P1 Sc3 (Pnma) by r2SCAN → unscreened Drude plasma energy 1.19 eV, minimum principal-axis bare plasma energy ħω_p,min 1.03 eV, first (lowest) plasmon energy 15.88 eV, plasmonic FOM (−Re ε/Im ε) at 633 nm 0.08, opaque-surface solar absorptance α_sol 50 %, visible light transmittance of a 10 nm film 38 %
F6 K1 Li1 Sn1 (P-31c) by r2SCAN → calculated electronic band gap 6.6 eV
B1 Ni1 Se3 (C2/m) by r2SCAN+rVV10 shifted to the HSE06 gap → real part of the refractive index for E ∥ b at 589 nm 3.70, refractive index at 589 nm normal to the bc plane 3.94, nc(589 nm) 4.19
Ta3VW6 (P21/m) by r2SCAN → dNN(V–W) 2.69 Å, smallest tungsten–tungsten separation d_min 2.71 Å, dNN(Ta–W) 2.73 Å
K3 Pu1 Se8 Y3 (R-3m) by r2SCAN+rVV10 → magnitude of the Pu spin magnetic moment with spin-orbit coupling 3.98 Bohr magnetons
Ni1 Pd3 Zn1 (C2/c) by r2SCAN → EFG Vzz (Ni) 2.11 ×10²¹ V/m², ηQ(Ni) 0.60, magnitude of CQ(Ni) 8.26 MHz, max. NQR freq. (Ni) 4.37 MHz, EFG Vzz (Zn) -1.73 ×10²¹ V/m², ηQ(Zn) 0.31
K2MnSb2Se6 (C2/m) by r2SCAN+rVV10 → volume per atom 29 Å³ per atom
Mn2 Ti1 V1 (P4/mmm) by r2SCAN → ρλ product along the least favorable axis 10.9 ×10⁻¹⁶ Ω m², spin polarization P of the electric current -18 %
CaPd6Al12 (R-3m) by r2SCAN → 400–700 nm absorption cross section per volume of a sphere in water in the small-particle limit 11 μm²/μm³, 700–1350 nm absorption cross section per volume of a sphere in water in the small-particle limit 3.7 μm²/μm³
La2RuRh3Sb4 (P-4m2) by r2SCAN → mean Bader charge on lanthanum atoms 1.58 e, mean Bader charge on ruthenium atoms -0.57 e, mean Bader charge on rhodium atoms -0.89 e, mean Bader charge on antimony atoms 0.02 e
LiOsF6 (R-3) by HSE06 → calculated direct gap Eg^dir 3.67 eV
Br1 H2 O6 Rb1 Se2 Zn1 (P2/c) by r2SCAN → mean Bader charge on rubidium atoms 0.89 e, mean Bader charge on zinc atoms 1.32 e, mean Bader charge on hydrogen atoms 0.64 e, mean Bader charge on selenium atoms 2.06 e, mean Bader charge on bromine atoms -0.67 e, mean Bader charge on oxygen atoms -1.16 e